Crystal, Space group, Theory, Result
ThWO₄(TeO₃), P2₁/c, DFT (r2SCAN), calculated direct band gap with SOC 3.68 eV
iron cobalt germanide Fe₃Co₃Ge₂, Pmmm, DFT (r2SCAN), avg. Bader vol. (Fe) 10.7 Å³; avg. Bader vol. (Co) 11.4 Å³; avg. Bader vol. (Ge) 13.3 Å³
strontium zinc palladium oxide Sr₃ZnPdO₆, R-3c, DFT (r2SCAN), shear modulus G 60.4 GPa; elastic modulus 155 GPa; Poisson's ratio (μ) 0.29; crystal density 5.95 g/cc; hydrostatic bulk modulus 120 GPa; universal anisotropy factor A_U 0.25
FeGa₂Se₃S, P1, hybrid DFT (HSE06), calculated smallest direct gap 2.81 eV
LiBaCl3, Pm-3m, DFT (r2SCAN), energy spacing of the two uppermost valence bands 0.00 eV
AcSCl, P2₁/c, r²SCAN+rVV10, V_zz(Cl) -3.31 ×10²¹ V/m²; Cl quadrupolar asymmetry parameter η_Q 0.85; Cl quadrupolar coupling magnitude 6.55 MHz; max. NQR freq. (Cl) 3.64 MHz
Li8Mn2Fe2O11, P1, r²SCAN+U, b-axis hole effective mass 6.0 mₑ
Ba2SnGe2, Cmmm, DFT (r2SCAN), Ba 5d partial density of states at the Fermi level per eV per Ba atom 0.30; Sn 5s partial density of states at the Fermi level per eV per Sn atom 0.056; Sn 5p partial density of states at the Fermi level per eV per Sn atom 0.42; Ge 4s partial density of states at the Fermi level per eV per Ge atom 0.026; Ge 4p partial density of states at the Fermi level per eV per Ge atom 0.27
strontium uranium nitride SrUN₂, R-3m, hybrid DFT (HSE06), calculated energy band gap 0.00 eV
EuHP4O12, P-1, DFT (r2SCAN), electron effective mass along an axis tilted 12 degrees from [011] 40 mₑ
KSnBrF₂, P2₁/m, r²SCAN+rVV10, "per-atom electron population of the occupied K(3p) states 6.0; potassium 3p band centre (filled states only, valence band top at zero) -12.06 eV; per-atom electron population of the occupied Sn(5s) states 1.7; tin 5s band centre (filled states only, valence band top at zero) -3.72 eV; per-atom electron population of the occupied Sn(5p) states 1.0; tin 5p band centre (filled states only, valence band top at zero) -3.20 eV"
ZrPd3, Pm-3m, DFT (r2SCAN), spectral reflectance R(λ) at 450 nm 70 %; spectral reflectance R(λ) at 550 nm 63 %; spectral reflectance R(λ) at 633 nm 59 %; spectral reflectance R(λ) at 650 nm 58 %